Computed values

Q: What does MACE-MPA-0+D3(BJ) (machine-learned potential) give for tetragonal AlIn2YN4 [I4/mmm, tetragonal]?
A: The cell volume per atom is 12.2 A^3/atom.